Calculated properties

amorphous mixed oxide of indium, gallium and zinc in the atomic proportions 5:1:6, O atom (bonded to 1 In and 2 Zn; to 1 In and 3 Zn without the defect; 2.79 Å from the defect) at an O vacancy (charge 0; the missing O was bonded to 2 In and 1 Ga; nearest metals In at 1.6 Å, Ga at 1.7 Å, In at 2.4 Å, Zn at 3.3 Å and In at 3.6 Å) by HSE06 on r2SCAN geometries (remark: such values missed their lab check; a learned potential made the glass; it may ionize in a larger cell) → ¹⁷O quadrupolar coupling constant C_Q 2.94 MHz